Simulation summary

Formula; Case; Method; Remark; Result
Ga-Zn-O in the amorphous phase (Ga:Zn at. ratio 5:1); "O atom (bonded to 3 Ga; 3.89 Å from the defect) at an O vacancy with one H 2.4 Å away (charge -1; as H on metal; the missing O was bonded to 2 Ga and 1 Zn; the metals nearest to the vacant site are Ga at 1.5 Å, Zn at 1.7 Å, Ga at 2.1 Å, Ga at 2.6 Å and Ga at 2.9 Å)"; r2SCAN; "not checked against measurements; a learned potential made the glass; metals trap two of the electrons; without the cell's charged background, about 0.2 eV higher per unit of positive charge; with the core hole its sign may differ"; "initial-state O 1s binding-energy shift (relative to its element's mean in the defect-free film) 0.16 eV; initial-state O 1s binding-energy shift (relative to the same atom without the defect) 0.01 eV"
β-ZrF4(100) with one added ZrF4 unit; reaction Zr(acnac)* + F* + Hacnac(g) → Zr(acnac)2* + HF(g) (acnac = 4-iminopent-2-en-2-olate) at the added Zr atom (originally bonded to 6 F), 1.54 nm² cell; r²SCAN+rVV10; not checked against measurements; reaction energy of the ligand's uptake -0.56 eV
pristine tungsten (110) surface; one impact of a neutral 75 eV Ar atom, incident along the normal, aimed at a point 0.1 Å from the middle of the widest gap between the top atoms, on a line that passes 1.57 Å from W at the top and 1.73 Å from W at the top, slab at 0 K, at the moment of the greatest force on the projectile; r²SCAN+rVV10 on r²SCAN geometries; "not checked against measurements; one trajectory, not a mean"; potential energy (relative to the slab at rest and the projectile far away) 51.26 eV
the reaction Al(N(CH3)2)2Cl* → Al(N(CH3)2)2* + Cl* on Al/Cu-terminated η2-CuAl(001) (axes b < c < a); -; RPBE//rev-vdW-DF2; -; "activation barrier from the adsorbed reactant 0.90 eV; energy of the transition state relative to the gas-phase reactant -0.71 eV"
CoH(PF3) adsorbed on the Co/Si-terminated CoSi2(110) surface; -; RPBE//rev-vdW-DF2; the same calculation in rev-vdW-DF2 missed its lab check; formation energy (against Co(s), HF(g), PH3(g) and H2(g)) -2.42 eV
*CH2NH → *CH2N + *H on NiAl(100) (Al-terminated); -; r²SCAN+rVV10//rev-vdW-DF2; not checked against measurements; reaction energy (each species adsorbed separately) 0.47 eV
amorphous indium gallium zinc oxide with an atomic ratio of In:Ga:Zn = 1:2:1; "O atom (bonded to 2 In and 1 Ga; 2.96 Å from the defect) at an O vacancy with one H 3.9 Å away (charge -1; as H on metal; the missing O was bonded to 1 In, 2 Ga and 1 Zn; the metals nearest to the vacant site are Ga at 1.8 Å, In at 2.0 Å, In at 2.2 Å, Zn at 2.5 Å and In at 3.2 Å)"; LAK on r²SCAN geometries; "such values missed their lab check; a learned potential made the glass; the structure isn't a minimum in HSE06; metals trap two of the electrons, and in HSE06 such forms are almost never as stable as charge +1"; quadrupole coupling C_Q of ¹⁷O 3.48 MHz
the reaction Si2Cl6* → SiCl2SiCl3* + Cl* on Si-terminated ZrSi2(021) (axes c < a < b); -; optB88-vdW//rev-vdW-DF2; "not checked against measurements; an adsorbed state has a lower form, perhaps behind a barrier"; reaction energy (each species adsorbed separately) -1.56 eV
ionization of [Cr(C6H5O2)(H2O)4]²⁺ in water to H⁺ and the conjugate base [Cr(C6H4O2)(H2O)4]⁺; ligand, in any protonation state: catecholate; r²SCAN-D4/SMD//B3LYP-D4 with no outer waters and a literature proton hydration energy; "the same calculation in ωB97M-V/SMD missed its lab check; the method's mean absolute error on like measurements is 4.0 log units"; pKa at 25 °C -7.0
TaN(100) (cubic, clean, distorted); F atom (bonded to B) of intact adsorbed BF3, coverage 0.65 per nm²; RPBE ΔSCF on r²SCAN+rVV10 geometries; "not checked against measurements; the thin slab distorts; the surface is metastable, as it has a lower form; the slab is probably too thin, so it may be 0.4 eV off"; core-level F 1s binding-energy shift (relative to F bonded to B in gaseous BF3, after adding the adsorbate-free surface's work function) -4.34 eV
reaction of AlCl3 with CH3SH to form Al(CH3S)Cl2 and HCl in the gas phase; -; collision-limit rate theory on ωB97M-V//ωB97X-D3(BJ); "this method missed its lab check on rates; no saddle was found, and the real rate may be far lower"; "log10 of an upper bound on the reaction probability per collision (100 °C, high-pressure limit) -6.9; log10 of an upper bound on the reaction probability per collision (200 °C, high-pressure limit) -5.5; log10 of an upper bound on the reaction probability per collision (300 °C, high-pressure limit) -4.7; log10 of an upper bound on the reaction probability per collision (400 °C, high-pressure limit) -4.1"
AlN(0001) with a 3:4 ratio of adsorbed F to top-layer Al; "surface F atom (bonded to Al, and to In of the adsorbate; 0.1 Å below the adsorbate-free surface's top heavy atom) beside intact adsorbed InMe3, coverage 1.00 per nm²"; PBEsol ΔSCF on r²SCAN+rVV10 geometries; "its lab check passed, but had no case like this; the slab has an unscreened polarization field; partly dissociated, with a bond stretched by over 18%; the slab's own field lowers the top's lines by roughly 0.55 eV against the substrate's; at best metastable, as a reacted form is lower; a bond of the surface opens"; core-level F 1s binding energy (from the vacuum level of the adsorbate-free surface, calibrated to one measured line) 692.10 eV